Formula	Case	Method	Remark	Result
amorphous InGaZnO4 of low density (4.75 g/cm³)	O atom (bonded to 3 In and 1 Zn; 3.77 Å from the defect) at interstitial H (charge -1; as H on metal; nearest metals In at 1.9 Å, In at 2.1 Å, In at 2.8 Å, In at 2.8 Å and Zn at 2.9 Å)	LAK on r2SCAN geometries	such values missed their lab check; a learned potential made the glass; the structure isn't a minimum in HSE06; usually not the lowest form at this charge	electric quadrupole coupling constant C_Q of the O-17 nucleus 1.43 MHz
amorphous In-Ga-Zn oxide (In:Ga:Zn = 4:2:3)	O atom (bonded to 3 In and 1 Zn; to 3 In without the defect; 2.54 Å from the defect) at an O vacancy holding one H (charge +1; as H on metal; the missing O was bonded to 1 In, 1 Ga and 1 Zn; nearest metals Ga at 2.0 Å, Zn at 2.0 Å, In at 2.2 Å, In at 3.2 Å and In at 3.3 Å)	HSE06 on r2SCAN geometries	such values missed their lab check; a learned potential made the glass; includes a lasting rearrangement of the glass	electric quadrupole coupling constant C_Q of the O-17 nucleus -2.00 MHz
amorphous InGaZnO_x (In/Ga/Zn molar ratio 1/3/2)	O atom (bonded to 2 Ga and 1 Zn at 1.86 to 1.98 Å) (the lower in coupling of 2 such), defect-free, quenched sample 4	r2SCAN with semicore states	such values missed their lab check; a learned potential made the glass	electric quadrupole coupling constant C_Q of the O-17 nucleus 3.70 MHz
amorphous InGaZnO_x (In/Ga/Zn molar ratio 3/1/1)	O atom (bonded to 2 In and 1 Ga; to 2 In and 2 Ga without the defect; 3.73 Å from the defect) at interstitial H (charge -1; as a hydroxyl; nearest metals Ga at 2.4 Å, Zn at 2.7 Å, Ga at 2.8 Å, Zn at 2.8 Å and Zn at 3.0 Å)	HSE06 on r2SCAN geometries	such values missed their lab check; a learned potential made the glass; it may ionize in a larger cell; metals trap two of the electrons, and in HSE06 such forms are almost never as stable as charge +1; includes a lasting rearrangement of the glass	electric quadrupole coupling constant C_Q of the O-17 nucleus 3.59 MHz
amorphous InGaZnO_x (In/Ga/Zn molar ratio 3/1/2)	O atom (bonded to 1 In, 1 Ga and 2 Zn; 3.82 Å from the defect) at interstitial H (charge +1; as a hydroxyl; nearest metals In at 2.5 Å, Zn at 2.5 Å, Zn at 2.5 Å, Ga at 2.7 Å and Ga at 3.0 Å)	HSE06 on r2SCAN geometries	such values missed their lab check; a learned potential made the glass	electric quadrupole coupling constant C_Q of the O-17 nucleus 2.78 MHz
amorphous InGaZnO_x (In/Ga/Zn molar ratio 4/1/1)	O atom (bonded to 2 In and 1 Ga; 3.14 Å from the defect) at interstitial H (charge +1; as a hydroxyl; nearest metals In at 2.4 Å, In at 2.8 Å, In at 2.8 Å, In at 2.9 Å and Ga at 3.0 Å)	r²SCAN	such values missed their lab check; a learned potential made the glass	electric quadrupole coupling constant C_Q of the O-17 nucleus 5.24 MHz; quadrupolar asymmetry parameter ηQ 0.36
amorphous InGaZnO_x (In/Ga/Zn molar ratio 2/1/1)	O atom (bonded to 2 In and 1 Ga; to 2 In and 2 Ga without the defect; 2.60 Å from the defect) at an O vacancy holding two H (charge 0; as two H on metals; the missing O was bonded to 1 In, 1 Ga and 1 Zn; nearest metals Zn at 1.5 Å, Ga at 2.0 Å, In at 2.2 Å, Ga at 2.8 Å and Zn at 3.7 Å)	HSE06 on r2SCAN geometries	such values missed their lab check; a learned potential made the glass; the sign means little, as η is near 1	electric quadrupole coupling constant C_Q of the O-17 nucleus -4.21 MHz
amorphous In-Ga-Zn oxide (In:Ga:Zn = 1:1:2)	O atom (bonded to 1 In and 3 Zn at 1.97 to 2.11 Å), defect-free, quenched sample 3	LAK on r2SCAN geometries	such values missed their lab check; a learned potential made the glass	electric quadrupole coupling constant C_Q of the O-17 nucleus 2.98 MHz
a-In-Ga-O (cation ratio In:Ga = 3:1)	O atom (bonded to 4 In at 2.07 to 2.43 Å), defect-free, quenched sample 3	LAK on r2SCAN geometries	such values missed their lab check; a learned potential made the glass	electric quadrupole coupling constant C_Q of the O-17 nucleus -2.24 MHz
amorphous-phase Ga₂O₃	O atom (bonded to 3 Ga; 2.78 Å from the defect) at interstitial H (charge -1; as a hydroxyl; nearest metals Ga at 2.5 Å, Ga at 2.5 Å, Ga at 2.8 Å, Ga at 3.0 Å and Ga at 3.0 Å)	LAK on r2SCAN geometries	such values missed their lab check; a learned potential made the glass; metals trap two of the electrons, and in HSE06 such forms are almost never as stable as charge +1; includes a lasting rearrangement of the glass	electric quadrupole coupling constant C_Q of the O-17 nucleus 5.06 MHz